carbon-bridged OSG (SiCOH) with bridging CH2:O = 1:3 (model Si32C16O48H32), one CH4 molecule, at one cell's bottleneck, in a ring of 8 Si, 3 C and 5 O atoms, centred 1.76 Å from the nearest atom of the undisturbed glass, closest contact H to H 1.90 Å, at the transition state
functional: r2SCAN+rVV10
remark: the glass is a bond-switching model
overall charge on the molecule by Bader partitioning: 0.00 e
length of the molecule's longest bond: 1.093 Å
displacement of the most displaced atom of the amorphous host: 1.34 Å
strain energy E_strain of the host glass: 0.56 eV

amorphous Ga2O3, one H2O molecule, at one cell's lowest site, centred 2.59 Å from the nearest atom of the undisturbed glass, closest contact H to O 1.43 Å, at rest
functional: r2SCAN+rVV10
remark: a learned potential made the glass; bonds of the glass change; for the intact gas, which may also react with the glass
overall charge on the molecule by Bader partitioning: 0.01 e
length of the molecule's longest bond: 1.075 Å
displacement of the most displaced atom of the amorphous host: 1.12 Å
strain energy E_strain of the host glass: 1.38 eV

hydrogenated amorphous silicon nitride (SiN:H) with 20% H (modelled as Si44N62H26), one triplet O2 molecule, at one cell's lowest site, centred 2.13 Å from the nearest atom of the undisturbed glass, closest contact O to H 2.15 Å, at rest
functional: r2SCAN+rVV10
remark: the glass is a bond-switching model; the search can miss sites where the gas takes an electron or reacts
overall charge on the molecule by Bader partitioning: -0.09 e
spin population on the molecule normalised to that of the free molecule: 0.97
bond distance within the molecule: 1.229 Å
displacement of the most displaced atom of the amorphous host: 0.18 Å
strain energy E_strain of the host glass: 0.07 eV

Si42C10O64 model of amorphous silicon oxycarbide containing 9 at.% carbon and no hydrogen, one triplet O2 molecule, at one cell's lowest site, centred 3.04 Å from the nearest atom of the undisturbed glass, closest contact O to O 3.04 Å, at rest
functional: r2SCAN+rVV10
remark: the glass is a bond-switching model; the search can miss sites where the gas takes an electron or reacts
overall charge on the molecule by Bader partitioning: -0.01 e
spin population on the molecule normalised to that of the free molecule: 0.99
bond distance within the molecule: 1.224 Å
displacement of the most displaced atom of the amorphous host: 0.03 Å
strain energy E_strain of the host glass: 0.00 eV

a-SiCN:H (39 at.% H, Si36N22C28H54), one CO2 molecule, at one cell's lowest site, centred 2.51 Å from the nearest atom of the undisturbed glass, closest contact O to H 2.20 Å, at rest
functional: r2SCAN+rVV10
remark: the glass is a bond-switching model; for the intact gas, which may also react with the glass
overall charge on the molecule by Bader partitioning: -0.04 e
length of the molecule's longest bond: 1.170 Å
displacement of the most displaced atom of the amorphous host: 0.23 Å
strain energy E_strain of the host glass: 0.02 eV

porous organosilicate glass (SiCOH) with two methyl groups to three Si (modelled as Si27C18O45H54), one Cl2 molecule, at one cell's lowest site, centred 2.83 Å from the nearest atom of the undisturbed glass, closest contact Cl to O 2.86 Å, at rest
functional: r2SCAN+rVV10
remark: the glass is a bond-switching model; for the intact gas, which may also react with the glass
overall charge on the molecule by Bader partitioning: -0.02 e
bond distance within the molecule: 1.998 Å
displacement of the most displaced atom of the amorphous host: 1.06 Å
strain energy E_strain of the host glass: 0.03 eV

a-SiCN:H (21 at.% H, Si46N32C26H28), one CO molecule, at one cell's bottleneck, in a ring of 9 Si, 4 C and 5 N atoms, centred 1.4 Å from the nearest atom of the undisturbed glass, closest contact O to H 1.93 Å, at the transition state
functional: r2SCAN+rVV10
remark: the glass is a bond-switching model; for the intact gas, which may also react with the glass
overall charge on the molecule by Bader partitioning: -0.11 e
bond distance within the molecule: 1.146 Å
displacement of the most displaced atom of the amorphous host: 0.84 Å
strain energy E_strain of the host glass: 0.86 eV

amorphous SiOCN with 11% H (modelled as Si40O40N18C10H14), one H2O molecule, at one cell's bottleneck, centred 3.09 Å from the nearest atom of the undisturbed glass, closest contact H to O 2.18 Å, at the transition state
functional: r2SCAN+rVV10
remark: the glass is a bond-switching model; for the intact gas, which may also react with the glass; the top is approximate, as no saddle converged
overall charge on the molecule by Bader partitioning: -0.02 e
length of the molecule's longest bond: 0.970 Å
displacement of the most displaced atom of the amorphous host: 0.06 Å
strain energy E_strain of the host glass: 0.02 eV

BSG (Si30B8O72, B:Si = 4:15), one H2 molecule, at one cell's lowest site, centred 3.07 Å from the nearest atom of the undisturbed glass, closest contact H to O 2.75 Å, at rest
functional: r2SCAN+rVV10
remark: the glass is a bond-switching model
overall charge on the molecule by Bader partitioning: 0.00 e
bond distance within the molecule: 0.746 Å
displacement of the most displaced atom of the amorphous host: 0.03 Å
strain energy E_strain of the host glass: 0.00 eV

borophosphosilicate glass (Si28B6P4O75, B:P:Si = 3:2:14), one HF molecule, at one cell's bottleneck, in a ring of 5 Si, 1 B, 1 P and 7 O atoms, centred 2.23 Å from the nearest atom of the undisturbed glass, closest contact H to O 1.66 Å, at the transition state
functional: r2SCAN+rVV10
remark: the glass is a bond-switching model; for the intact gas, which may also react with the glass
overall charge on the molecule by Bader partitioning: -0.04 e
bond distance within the molecule: 0.953 Å
displacement of the most displaced atom of the amorphous host: 0.41 Å
strain energy E_strain of the host glass: 0.26 eV

amorphous InGaZnO4, one H2 molecule, at one cell's bottleneck, in a ring of 3 Ga, 1 In and 4 O atoms, centred 1.88 Å from the nearest atom of the undisturbed glass, closest contact H to O 1.95 Å, at the transition state
functional: r2SCAN+rVV10
remark: a learned potential made the glass; for the intact gas, which may also react with the glass
overall charge on the molecule by Bader partitioning: -0.04 e
bond distance within the molecule: 0.747 Å
displacement of the most displaced atom of the amorphous host: 0.37 Å
strain energy E_strain of the host glass: 0.36 eV

amorphous-phase Al2SiO5, one triplet O2 molecule, at one cell's bottleneck, in a ring of 4 Al, 2 Si and 6 O atoms, centred 1.77 Å from the nearest atom of the undisturbed glass, closest contact O to O 2.41 Å, at the transition state
functional: r2SCAN+rVV10
remark: a learned potential made the glass; the search can miss sites where the gas takes an electron or reacts
overall charge on the molecule by Bader partitioning: -0.09 e
spin population on the molecule normalised to that of the free molecule: 0.96
bond distance within the molecule: 1.229 Å
displacement of the most displaced atom of the amorphous host: 0.71 Å
strain energy E_strain of the host glass: 0.86 eV

carbon-doped oxide (SiCOH) with one CH3 per Si (amorphous Si22C22O33H66 model), one HF molecule, at one cell's lowest site, centred 1.72 Å from the nearest atom of the undisturbed glass, closest contact H to O 1.62 Å, at rest
functional: r2SCAN+rVV10
remark: the glass is a bond-switching model
overall charge on the molecule by Bader partitioning: -0.06 e
bond distance within the molecule: 0.960 Å
displacement of the most displaced atom of the amorphous host: 0.93 Å
strain energy E_strain of the host glass: 0.10 eV

F-doped silicon oxide (SiOF) with 7 at.% F (amorphous Si36F8O68 model), one HF molecule, at one cell's bottleneck, in a ring of 13 Si and 13 O atoms, centred 2.34 Å from the nearest atom of the undisturbed glass, closest contact H to O 1.80 Å, at the transition state
functional: r2SCAN+rVV10
remark: the glass is a bond-switching model
overall charge on the molecule by Bader partitioning: -0.03 e
bond distance within the molecule: 0.943 Å
displacement of the most displaced atom of the amorphous host: 0.29 Å
strain energy E_strain of the host glass: 0.11 eV

P2O5-SiO2 glass with an atomic ratio Si:P of 8:1 (model composition Si32P4O74), one CO molecule, at one cell's lowest site, centred 2.93 Å from the nearest atom of the undisturbed glass, closest contact C to O 2.82 Å, at rest
functional: r2SCAN+rVV10
remark: the glass is a bond-switching model
overall charge on the molecule by Bader partitioning: -0.01 e
bond distance within the molecule: 1.136 Å
displacement of the most displaced atom of the amorphous host: 0.40 Å
strain energy E_strain of the host glass: 0.03 eV

methylated silica glass (SiCOH) with three Si atoms per methyl group (simulation cell Si30C10O55H30), one triplet O2 molecule, at one cell's bottleneck, centred 1.66 Å from the nearest atom of the undisturbed glass, closest contact O to H 2.32 Å, at the transition state
functional: r2SCAN+rVV10
remark: the glass is a bond-switching model; the search can miss sites where the gas takes an electron or reacts; what the saddle joins is unconfirmed; the top is approximate, as no saddle converged
overall charge on the molecule by Bader partitioning: -0.03 e
spin population on the molecule normalised to that of the free molecule: 0.99
bond distance within the molecule: 1.224 Å
displacement of the most displaced atom of the amorphous host: 1.79 Å
strain energy E_strain of the host glass: 0.32 eV

amorphous SiBCN with 8 at.% H (Si28B24N54C8H10 model), one H2 molecule, at one cell's lowest site, centred 2.53 Å from the nearest atom of the undisturbed glass, closest contact H to H 2.51 Å, at rest
functional: r2SCAN+rVV10
remark: the glass is a bond-switching model; for the intact gas, which may also react with the glass
overall charge on the molecule by Bader partitioning: 0.00 e
bond distance within the molecule: 0.748 Å
displacement of the most displaced atom of the amorphous host: 0.02 Å
strain energy E_strain of the host glass: 0.00 eV

a-C:H network whose H atomic fraction is 36% (represented by C96H54), one N2 molecule, at one cell's lowest site, centred 2.33 Å from the nearest atom of the undisturbed glass, closest contact N to H 2.41 Å, at rest
functional: r2SCAN+rVV10
remark: the glass is a bond-switching model; for the intact gas, which may also react with the glass
overall charge on the molecule by Bader partitioning: -0.05 e
bond distance within the molecule: 1.113 Å
displacement of the most displaced atom of the amorphous host: 0.19 Å
strain energy E_strain of the host glass: 0.03 eV

densified a-SiO2, one H2 molecule, at one cell's lowest site, centred 2.76 Å from the nearest atom of the undisturbed glass, closest contact H to O 2.47 Å, at rest
functional: r2SCAN+rVV10
remark: the glass is a bond-switching model
overall charge on the molecule by Bader partitioning: 0.01 e
bond distance within the molecule: 0.746 Å
displacement of the most displaced atom of the amorphous host: 0.05 Å
strain energy E_strain of the host glass: 0.00 eV

amorphous Nb2O5, one H2 molecule, at one cell's bottleneck, in a ring of 6 Nb and 6 O atoms, centred 2.03 Å from the nearest atom of the undisturbed glass, closest contact H to O 2.04 Å, at the transition state
functional: r2SCAN+rVV10
remark: a learned potential made the glass
overall charge on the molecule by Bader partitioning: -0.01 e
bond distance within the molecule: 0.738 Å
displacement of the most displaced atom of the amorphous host: 0.28 Å
strain energy E_strain of the host glass: 0.24 eV

amorphous-phase Si2N2O, one H2 molecule, at one cell's bottleneck, in a ring of 5 Si, 3 N and 2 O atoms, centred 1.5 Å from the nearest atom of the undisturbed glass, closest contact H to O 1.89 Å, at the transition state
functional: r2SCAN+rVV10
remark: a learned potential made the glass
overall charge on the molecule by Bader partitioning: -0.03 e
bond distance within the molecule: 0.741 Å
displacement of the most displaced atom of the amorphous host: 0.56 Å
strain energy E_strain of the host glass: 0.60 eV

amorphous-phase Si4O5N2, one NH3 molecule, at one cell's bottleneck, in a ring of 6 Si, 1 N and 5 O atoms, centred 1.67 Å from the nearest atom of the undisturbed glass, closest contact H to O 1.78 Å, at the transition state
functional: r2SCAN+rVV10
remark: a learned potential made the glass
overall charge on the molecule by Bader partitioning: 0.00 e
length of the molecule's longest bond: 1.022 Å
displacement of the most displaced atom of the amorphous host: 0.72 Å
strain energy E_strain of the host glass: 1.66 eV

amorphous-phase Si3N4, one H2 molecule, at one cell's lowest site, centred 2.47 Å from the nearest atom of the undisturbed glass, closest contact H to Si 2.44 Å, at rest
functional: r2SCAN+rVV10
remark: a learned potential made the glass; for the intact gas, which may also react with the glass
overall charge on the molecule by Bader partitioning: -0.01 e
bond distance within the molecule: 0.750 Å
displacement of the most displaced atom of the amorphous host: 0.03 Å
strain energy E_strain of the host glass: 0.02 eV

amorphous SiO2 with one OH group to six Si (modelled as Si36O75H6), one HF molecule, at one cell's bottleneck, in a ring of 13 Si and 13 O atoms, centred 2.08 Å from the nearest atom of the undisturbed glass, closest contact H to O 1.59 Å, at the transition state
functional: r2SCAN+rVV10
remark: the glass is a bond-switching model
overall charge on the molecule by Bader partitioning: -0.04 e
bond distance within the molecule: 0.961 Å
displacement of the most displaced atom of the amorphous host: 0.92 Å
strain energy E_strain of the host glass: 0.27 eV